When the gas-phase reaction Zr(OMe)3(SH) → Zr(OMe)3 + SH is calculated with a collision-limit estimate on ωB97M-V//PBE0-D3(BJ) (remark: not checked against measurements), the common logarithm of an upper bound on the high-pressure-limit rate constant in s⁻¹ at 200 °C is -23.9, the common logarithm of an upper bound on the high-pressure-limit rate constant in s⁻¹ at 300 °C is -16.6 and the common logarithm of an upper bound on the high-pressure-limit rate constant in s⁻¹ at 400 °C is -11.4. When the gas-phase reaction Ge(OiPr)4 → Ge(OiPr)3 + OiPr is calculated with a collision-limit estimate on r2SCAN-D4//PBE0-D3(BJ) (remark: not checked against measurements), the common logarithm of an upper bound on the high-pressure-limit rate constant in s⁻¹ at 200 °C is -18.7, the common logarithm of an upper bound on the high-pressure-limit rate constant in s⁻¹ at 300 °C is -11.7 and the common logarithm of an upper bound on the high-pressure-limit rate constant in s⁻¹ at 400 °C is -6.8. We ran a collision-limit estimate on ωB97M(2)//PBE0-D3(BJ) on the gas-phase reaction Co(dmae)2 → Co(dmae) + dmae (dmae: 2-dimethylaminoethoxo) (remark: not checked against measurements; far from the other functionals) and found that its common logarithm of an upper bound on the high-pressure-limit rate constant in s⁻¹ at 200 °C is -34.0, its common logarithm of an upper bound on the high-pressure-limit rate constant in s⁻¹ at 300 °C is -24.2 and its common logarithm of an upper bound on the high-pressure-limit rate constant in s⁻¹ at 400 °C is -17.2. We ran a collision-limit estimate on CCSD(T)//PBE0-D3(BJ) on the gas-phase reaction PCl2Br → PCl2 + Br (remark: not checked against measurements) and found that its common logarithm of an upper bound on the high-pressure-limit rate constant in s⁻¹ at 200 °C is -11.1, its common logarithm of an upper bound on the high-pressure-limit rate constant in s⁻¹ at 300 °C is -6.3 and its common logarithm of an upper bound on the high-pressure-limit rate constant in s⁻¹ at 400 °C is -3.0. When the gas-phase reaction Al(iPr)Cl2 → AlCl2 + iPr is calculated with a collision-limit estimate on CCSD(T)//PBE0-D3(BJ) (remark: not checked against measurements), the common logarithm of an upper bound on the high-pressure-limit rate constant in s⁻¹ at 200 °C is -14.8, the common logarithm of an upper bound on the high-pressure-limit rate constant in s⁻¹ at 300 °C is -8.9 and the common logarithm of an upper bound on the high-pressure-limit rate constant in s⁻¹ at 400 °C is -4.7. When the gas-phase reaction As(SH)3 → As(SH)2 + SH is calculated with a collision-limit estimate on PBE0-D3(BJ) (remark: not checked against measurements), the common logarithm of an upper bound on the high-pressure-limit rate constant in s⁻¹ at 200 °C is -8.4, the common logarithm of an upper bound on the high-pressure-limit rate constant in s⁻¹ at 300 °C is -3.8 and the common logarithm of an upper bound on the high-pressure-limit rate constant in s⁻¹ at 400 °C is -0.6. We ran a collision-limit estimate on r2SCAN-D4//PBE0-D3(BJ) on the gas-phase reaction YCp2(OEt) → YCp2 + OEt (remark: not checked against measurements) and found that its common logarithm of an upper bound on the high-pressure-limit rate constant in s⁻¹ at 200 °C is -31.0, its common logarithm of an upper bound on the high-pressure-limit rate constant in s⁻¹ at 300 °C is -22.1 and its common logarithm of an upper bound on the high-pressure-limit rate constant in s⁻¹ at 400 °C is -15.9. When the gas-phase reaction MoF5(NMe2) → MoF5 + NMe2 is calculated with a collision-limit estimate on ωB97M-V//PBE0-D3(BJ) (remark: not checked against measurements; unsure, as CCSD(T) disagrees), the common logarithm of an upper bound on the high-pressure-limit rate constant in s⁻¹ at 200 °C is 0.2, the common logarithm of an upper bound on the high-pressure-limit rate constant in s⁻¹ at 300 °C is 3.7 and the common logarithm of an upper bound on the high-pressure-limit rate constant in s⁻¹ at 400 °C is 6.1. We ran a collision-limit estimate on PBE0-D3(BJ) on the gas-phase reaction [W(OH)5]2 → 2 W(OH)5 (remark: not checked against measurements; a ground state's spin is unsure; at the collision or kT/h limit) and found that its common logarithm of an upper bound on the high-pressure-limit rate constant in s⁻¹ at 400 °C is 13.1. When the gas-phase reaction TaCl4(OH) → TaCl4 + OH is calculated with a collision-limit estimate on PBE0-D3(BJ) (remark: not checked against measurements), the common logarithm of an upper bound on the high-pressure-limit rate constant in s⁻¹ at 200 °C is -27.3, the common logarithm of an upper bound on the high-pressure-limit rate constant in s⁻¹ at 300 °C is -19.5 and the common logarithm of an upper bound on the high-pressure-limit rate constant in s⁻¹ at 400 °C is -14.0. When the gas-phase reaction InCl2(NHMe) → InCl2 + NHMe is calculated with a collision-limit estimate on PBE0-D3(BJ) (remark: not checked against measurements), the common logarithm of an upper bound on the high-pressure-limit rate constant in s⁻¹ at 200 °C is -7.6, the common logarithm of an upper bound on the high-pressure-limit rate constant in s⁻¹ at 300 °C is -3.0 and the common logarithm of an upper bound on the high-pressure-limit rate constant in s⁻¹ at 400 °C is 0.2. When the gas-phase reaction AlH2(SiH3) → AlH(SiH3) + H is calculated with a collision-limit estimate on PBE0-D3(BJ) (remark: not checked against measurements), the common logarithm of an upper bound on the high-pressure-limit rate constant in s⁻¹ at 200 °C is -19.6, the common logarithm of an upper bound on the high-pressure-limit rate constant in s⁻¹ at 300 °C is -13.3 and the common logarithm of an upper bound on the high-pressure-limit rate constant in s⁻¹ at 400 °C is -8.9. When the gas-phase reaction Se(NH2)2 → Se(NH2) + NH2 is calculated with a collision-limit estimate on CCSD(T)//PBE0-D3(BJ) (remark: not checked against measurements), the common logarithm of an upper bound on the high-pressure-limit rate constant in s⁻¹ at 200 °C is -6.6, the common logarithm of an upper bound on the high-pressure-limit rate constant in s⁻¹ at 300 °C is -2.2 and the common logarithm of an upper bound on the high-pressure-limit rate constant in s⁻¹ at 400 °C is 0.9. We ran a collision-limit estimate on CCSD(T)//PBE0-D3(BJ) on the gas-phase reaction Sn(tfac)2 → Sn(tfac) + tfac (tfac: trifluoroacetylacetonato) (remark: not checked against measurements) and found that its common logarithm of an upper bound on the high-pressure-limit rate constant in s⁻¹ at 200 °C is -19.5, its common logarithm of an upper bound on the high-pressure-limit rate constant in s⁻¹ at 300 °C is -12.3 and its common logarithm of an upper bound on the high-pressure-limit rate constant in s⁻¹ at 400 °C is -7.3. When the gas-phase reaction [V(NH2)4]2 → 2 V(NH2)4 is calculated with a collision-limit estimate on PBE0-D3(BJ) (remark: not checked against measurements; a ground state's spin is unsure; at the collision or kT/h limit), the common logarithm of an upper bound on the high-pressure-limit rate constant in s⁻¹ at 300 °C is 13.1 and the common logarithm of an upper bound on the high-pressure-limit rate constant in s⁻¹ at 400 °C is 13.1. We ran a collision-limit estimate on r2SCAN-D4//PBE0-D3(BJ) on the gas-phase reaction ReI2 → ReI + I (remark: not checked against measurements; a ground state's spin is unsure) and found that its common logarithm of an upper bound on the high-pressure-limit rate constant in s⁻¹ at 200 °C is -19.5, its common logarithm of an upper bound on the high-pressure-limit rate constant in s⁻¹ at 300 °C is -13.1 and its common logarithm of an upper bound on the high-pressure-limit rate constant in s⁻¹ at 400 °C is -8.7.